Calculated properties

| formula | space group | case | theory | clamped-ion permittivity ε∞ used for AMSET transport calculations |
|---|---|---|---|---|
| In1 Sb1 Te1 Zn1 | Pca2_1, no. 29 | temperature: 600, bands: hse06, carriers: holes, doping: 19 | perturbation theory (r²SCAN) | 10.4 |
| Ba4PdAs2 | I-42d | temperature: 600, bands: hse06, carriers: electrons, doping: 19 | perturbation theory (r²SCAN) | 11.5 |
| ordered AgIn0.5Al0.5Te2 | I-4, no. 82 | temperature: 600, bands: hse06, carriers: holes, doping: 19 | perturbation theory (r²SCAN) | 8.5 |
| Pb1 S5 | P2_1/m, no. 11 | temperature: 300, bands: hse06, carriers: holes, doping: 19 | perturbation theory (r²SCAN) | 9.5 |
| Pd3As2Se4 | C2/c | temperature: 600, bands: hse06, carriers: electrons, doping: 19 | perturbation theory (r²SCAN) | 16.3 |
| CuAsTeSe | Pnma | temperature: 600, bands: hse06, carriers: electrons, doping: 19 | perturbation theory (r²SCAN) | 17.4 |
| Ag3 Bi4 La3 | I-43d, no. 220 | temperature: 900, bands: hse06, carriers: holes, doping: 19 | perturbation theory (r²SCAN) | 24.8 |
| S1 Se5 | C2, no. 5 | temperature: 600, bands: hse06, carriers: holes, doping: 19 | perturbation theory (r²SCAN) | 9.3 |
| InGaTe2 | R3m | temperature: 600, bands: hse06, carriers: electrons, doping: 19 | perturbation theory (r²SCAN) | 8.8 |
| Pb4 Se5 Sr1 | I4/m, no. 87 | temperature: 600, bands: hse06, carriers: holes, doping: 19 | perturbation theory (r²SCAN) | 12.9 |
| Na2ZnPbSn4 | Cc | - | perturbation theory (r²SCAN) | 25.2 |
| tetrarooseveltite (BiAsO4) | - | temperature: 900, bands: hse06, carriers: electrons, doping: 19 | perturbation theory (r²SCAN) | 5.0 |